First-principles data

1. Pb2ZrO2Se2 (space group I4/mmm, no. 139): DFT-PBEsol (remark: without LO-TO splitting) highest zone-center phonon 401 cm-1
2. PdPbS (space group Pca2_1, no. 29): DFT-PBEsol (remark: without LO-TO splitting) highest zone-center phonon 306 cm-1
3. PbSiO3 (space group P2/c): DFT-PBEsol (remark: without LO-TO splitting) highest zone-center phonon 1091 cm-1
4. Na2CdSiSe4 (space group I-42m, no. 121): DFT-PBEsol (remark: without LO-TO splitting) highest zone-center phonon 432 cm-1
5. VAu5As (space group P4/mmm): DFT (LDA) (remark: not the ground state; without LO-TO splitting) highest zone-center phonon 196 cm-1
6. Ga8NAs4Sb3 (space group R3m, no. 160): PET-OMat-S (machine-learned potential) (remark: without LO-TO splitting) highest zone-center phonon 540 cm-1
7. silicon (space group C2/m, no. 12), ε_biax = +2.4% in the (010) plane: DFT (LDA) (remark: without LO-TO splitting) highest zone-center phonon 518 cm-1 [experimental value: unstrained Si (Fd-3m): highest zone-centre phonon = 520 cm⁻¹ (Raman scattering)]
8. Ta2NbSiC4 (space group P3m1, no. 156): DFT-PBEsol (remark: without LO-TO splitting) highest zone-center phonon 717 cm-1
9. In4BNSb4 (space group R3m, no. 160): PET-OMat-S (machine-learned potential) (remark: without LO-TO splitting) highest zone-center phonon 505 cm-1
10. C18H10Cl2N2O4 (space group P2_1/c, no. 14): rVV10 (remark: without LO-TO splitting) highest zone-center phonon 3144 cm-1
11. Pt5Cu3 (space group P4/mmm): MACE-MPA-0 (machine-learned potential) (remark: without LO-TO splitting) highest zone-center phonon 203 cm-1
12. WTiPt2 (space group Cmmm): DFT-PBEsol (remark: without LO-TO splitting) highest zone-center phonon 264 cm-1